Computed values

| compound | space group | case | functional | theoretical electronic band gap [eV] | experimental value |
|---|---|---|---|---|---|
| SrCaTiSnO6 | Pmm2 | - | hybrid DFT (HSE06) | 4.95 | - |
| SnHfGe2O8 | I-4 | ε_[001] = +1.6%, uniaxial | HSE06@PBE | 4.13 | - |
| PbNb3 | Pm-3n | at the lattice parameters of Nb3Al | DFT (PBEsol) | 0.00 | unstrained PbNb3 (A15, Pm-3n): band gap 0 eV (a metal, no gap) |
| InMnNi2 | Pm-3m | - | DFT (PBE) | 0.00 | - |
| A7 antimony | - | ε_[11-20] = +0.5%, uniaxial | DFT-LDA | 0.00 | unstrained Sb (amorphous): band gap 0.1 eV |
| Ti3SiO8 | Cmmm | - | SCAN | 1.99 | - |
| LuSbAs | C2 | +3% strain along [010], no Poisson relaxation | RPBE | 0.00 | - |
| PtSnS4 | C2/m | +2% (100) biaxial strain | GW (G₀W₀@PBE) | 1.07 | - |
| CuPt-ordered GaAlAs2 | R3m | -2.25% uniaxial strain along [0001] | GW (G₀W₀@PBEsol) | 1.59 | - |
| CdCsClI2 | Pmmm | +1% (010) biaxial strain | DFT (PBEsol) | 1.57 | - |
| GeS | Cmcm | on the lattice of SnS | rev-vdW-DF2 | 1.25 | unstrained GeS (Pnma): band gap 1.6 eV |
| BaTeF6 | Fdd2 | -2% uniaxial strain along [010] | DFT (r2SCAN) | 5.88 | - |